First-principles data

DFT (LDA) run on L21 MnCu2Al(110) surface, 4.1 Å thick layer (remark: doubtful) finished: spin polarisation near the Fermi level = -6.09 %
DFT-HSE06 run on Zr2Co12P7 (P-6, no. 174) (remark: doubtful: the average over energy may be far from the value at the Fermi level itself, and can even change the other way) finished: spin polarisation near the Fermi level = 56.39 %
DFT-r2SCAN run on FeZn2(001) surface (Cmcm, no. 63), 6.3 Å thick layer (remark: doubtful) finished: spin polarisation near the Fermi level = -53.55 %
DFT-PBEsol run on YbCr4Al8 (I4/mmm, no. 139), Co atom occupying a Cr lattice site (Co_Cr), 25% Co doping finished: spin polarisation near the Fermi level = -2.91 %, net spin moment of the cell = 4.175 μB, largest spin moment on one atom = 2.015 μB
HISS run on CaMnRuSi2 (I-4m2), (100) surface, 6.0 Å film (remark: doubtful) finished: spin polarisation near the Fermi level = -9.49 %
DFT-r2SCAN run on Co5Ga3Sn2 (P21/m), neutral Co-on-Sn antisite (11-fold site), 40-atom cell finished: spin polarisation near the Fermi level = -48.12 %, largest spin moment on one atom = 2.004 μB
DFT-HSE06 run on TaFe4Al3 (P4/mmm), (110) surface, 4.1 Å film (remark: doubtful) finished: spin polarisation near the Fermi level = 13.95 %
MGGAC run on Ru6NiCu2Al5 (P4mm, no. 99), Fe atom occupying a Ru lattice site (Fe_Ru) (site 3 of 6), 16.7% Fe doping finished: spin polarisation near the Fermi level = -26.69 %, largest spin moment on one atom = 2.430 μB
DFT-r2SCAN run on MnFe2CoNi2 (P4/mmm), (110) surface, 6.9 Å film finished: spin polarisation near the Fermi level = -59.40 %, largest spin moment on one atom = 4.063 μB
DFT-r2SCAN run on FeCoAs4 (P2/m, no. 10), Ge atom occupying an As lattice site (Ge_As) (next to 1 As, 2 Co and 1 Fe), 1 in every 16 substituted (remark: doubtful) finished: spin polarisation near the Fermi level = 12.87 %, net spin moment of the cell = 3 μB, largest spin moment on one atom = 0.897 μB
OFR2 run on C15 ErPt2, Zr atom occupying an Er lattice site (Zr_Er), 1 in every 8 substituted (remark: not the ground state) finished: spin polarisation near the Fermi level = -61.89 %, largest spin moment on one atom = 2.610 μB
AM05 run on TiNb2Mn3 (P4/mmm), (110) surface, 4.2 Å film (remark: doubtful) finished: spin polarisation near the Fermi level = -27.58 %
DFT-HSE06 run on alpha-TiAu, Co atom occupying a Ti lattice site (Co_Ti), 1 in every 16 substituted finished: spin polarisation near the Fermi level = 1.34 %, net spin moment of the cell = 3.051 μB, largest spin moment on one atom = 2.149 μB
DFT-PBEsol run on Rh2CoSn(100) surface (I4/mmm, no. 139), 4.0 Å thick layer finished: spin polarisation near the Fermi level = -50.25 %, largest spin moment on one atom = 1.853 μB
DFT-HSE06 run on EuCdSn (P63mc) finished: spin polarisation near the Fermi level = 35.88 %, largest spin moment on one atom = 6.990 μB
rVV10 run on Co2Se3, (0001) film, about 10 Å thick, with Fe for the outermost Co finished: spin polarisation near the Fermi level = -14.00 %
DFT-PBEsol run on Ti3Co2 (P4/mmm), Ir substituting for Co (13-fold site), 1 in 16 finished: spin polarisation near the Fermi level = 9.62 %
MS-B86bl run on C15 NbCo2, Hf atom occupying a Nb lattice site (Hf_Nb), 1 in every 8 substituted finished: spin polarisation near the Fermi level = 9.78 %, largest spin moment on one atom = 1.324 μB
DFT-PBEsol run on TaVPd6 (P4/mmm, no. 123), Mo atom occupying a vanadium lattice site (Mo_V), 1 in every 4 substituted (remark: doubtful: the average over energy may be far from the value at the Fermi level itself, and can even change the other way) finished: spin polarisation near the Fermi level = 72.31 %
r²SCAN+rVV10 run on Rh3NiGa2(110) surface (P4/mmm, no. 123), 8.4 Å thick layer (remark: doubtful) finished: spin polarisation near the Fermi level = -18.64 %
DFT (LDA) run on Hf2WCr3 (R-3m, no. 166), neutral Cr on the Hf site (Cr_Hf), 24-site supercell finished: spin polarisation near the Fermi level = 9.54 %
DFT-HSE06 run on EuPO4 (P21/c), neutral Eu interstitial, 24-atom cell finished: spin polarisation near the Fermi level = 100 %, net spin moment of the cell = 33 μB
DFT-PBEsol run on VNbO4 (Cm, no. 8) finished: spin polarisation near the Fermi level = 58.20 %, largest spin moment on one atom = 1.280 μB
BEEF-vdW run on FeCoGa(100) surface (I4mm, no. 107), 5.7 Å thick layer (remark: doubtful) finished: spin polarisation near the Fermi level = -47.28 %
DFT-PBEsol run on Ni3Sn-type Ti3In, Mn atom occupying an In lattice site (Mn_In), 1 in every 6 substituted finished: spin polarisation near the Fermi level = 5.20 %, net spin moment of the cell = 3.191 μB, largest spin moment on one atom = 2.868 μB
r²SCAN+rVV10 run on Sc3ZrCo8 (R3m), neutral Sc vacancy (next to 12 Co, 3 Sc and 1 Zr), 36-atom cell finished: spin polarisation near the Fermi level = -46.96 %, net spin moment of the cell = 24.91 μB, largest spin moment on one atom = 1.579 μB
rVV10 run on Ta2WVS8 (P-6m2, no. 187) finished: spin polarisation near the Fermi level = -12.87 %, largest spin moment on one atom = 0.864 μB
DFT-HSE06 run on WMoPt4, (110) film, approximately 8 Å thick, with Fe on the outermost Mo sites finished: spin polarisation near the Fermi level = 6.29 %, largest spin moment on one atom = 3.578 μB
DFT-HSE06 run on Sc5Co4Ga(101) surface (P4/mmm, no. 123), 9.2 Å thick layer (remark: doubtful) finished: spin polarisation near the Fermi level = 23.86 %
DFT-PBEsol run on cubic potassium hexabromoosmate(IV), neutral Br monovacancy (V_Br), 36-site supercell finished: spin polarisation near the Fermi level = -55.71 %, net spin moment of the cell = 7 μB, largest spin moment on one atom = 1.269 μB
vdW-DF2 run on HfPd3 (Pm-3m, no. 221), Ti atom occupying a Hf lattice site (Ti_Hf), 1 in every 8 substituted (remark: doubtful) finished: spin polarisation near the Fermi level = 37.77 %, net spin moment of the cell = 0.896 μB, largest spin moment on one atom = 0.779 μB
DFT-r2SCAN run on Mo2Mn3Fe (R-3m, no. 166) (remark: doubtful) finished: spin polarisation near the Fermi level = -21.71 %, largest spin moment on one atom = 2.555 μB